First-principles data

At the r2SCAN level, an O atom (bonded to 2 In, 1 Ga and 1 Zn; 2.51 Å from the defect) at interstitial H (charge +1; as a hydroxyl; nearest metals Zn at 2.3 Å, Zn at 2.4 Å, In at 2.6 Å, Zn at 2.7 Å and Ga at 2.9 Å) in amorphous InGaZnO4 of low density (4.75 g/cm³) (remark: such values missed their lab check; a learned potential made the glass) shows a C_Q (e²qQ/h) of ¹⁷O of -2.87 MHz and an electric field gradient asymmetry parameter of 0.24.
According to transition-state theory on optB88-vdW//r2SCAN+rVV10, the reaction [C4H9O3P]H* + HfCp2Me2 → [C4H9O3P]Hf(C5H5)2Me* + CH4 (HfCp2Me2 = bis(cyclopentadienyl)dimethylhafnium) at a full inhibitor layer of butylphosphonic acid (bound by BuPO3H2 + OH* → PC4H10O3* + H2O; 3.4 per nm²) on amorphous SiO2 with 4.1 OH per nm² (1.45 nm² cell, gas at 10 Pa) (remark: not checked against measurements; one patch of a glass that a learned potential made; the slab has a lower form; with estimated vibrations) has an Arrhenius activation energy for reaction from the adsorbed state (250 °C) of 0.51 eV, a log k (base 10, k in s⁻¹) for the surface reaction from the adsorbed state at 250 °C of 7.4, a common logarithm of the rate coefficient for the reverse process (per second) at 250 °C of -5.1 and a log10 γ (γ = reaction probability per collision) at 250 °C of -1.9.
At the r2SCAN+rVV10 level, an N atom (in C9H24HfN3; bonded to 2 C and Hf; one of 3 alike) of the adsorbed product of the step O-H* + Hf(NEtMe)4 → O-Hf(NEtMe)3* + HNEtMe on OH/H-terminated Si(100)-(2×1) (one of each per dimer, all OH on the same side of the dimer row) (coverage 0.85 per nm²) (remark: the product may have lower forms) shows a min. N-C bond distance of 1.45 Å, a max. N-C bond distance of 1.46 Å, a bond length d(N-Hf) of 2.02 Å and a vertical offset Δz from the highest non-H atom of the pre-adsorption surface of 2.6 Å.
According to optB88-vdW on rev-vdW-DF2 geometries, an ordered monolayer of the amine C4H11N (R-NH2 → RNH2*, R = butyl) on unmodified HfO₂(-111) in the monoclinic phase (4.58 molecules per nm², 2 per cell) (remark: this kind of calculation missed its lab check; such changes were mostly too negative) has a Φ_coated − Φ_uncoated (step in E_vac at zero band bending) of -2.67 eV.
According to r2SCAN+rVV10//rev-vdW-DF2, splitting of chemisorbed CH₃N into adsorbed CH₃ and a nitrogen adatom on Si-terminated CoSi₂(111) (remark: the same calculation in rev-vdW-DF2 missed its lab check; the surface itself rearranges) has an activation energy (E_a) relative to the adsorbed reactant state of 2.32 eV.
According to ωB97M-V//ωB97X-D3(BJ), the gas-phase dissociative ionization e⁻ + SiH2=NH → SiH2N⁺ (rearranged) + H + 2 e⁻ (parent molecule: silanimine) (remark: not checked against measurements) has a reaction threshold energy from thermochemistry at 0 K of 11.70 eV.
At the harmonic transition-state theory on RPBE//rev-vdW-DF2 level, the bond scission of adsorbed SiOH that gives OH* and Si* on ruthenium (0001) shows a log10 of the forward rate constant in s⁻¹ at 200 °C of -5.7, a log10 of the forward rate constant in s⁻¹ at 300 °C of -2.7, a log10 of the forward rate constant in s⁻¹ at 400 °C of -0.6 and a log10 of the backward rate constant in site⁻¹ s⁻¹ at 300 °C and unit coverages of 8.3.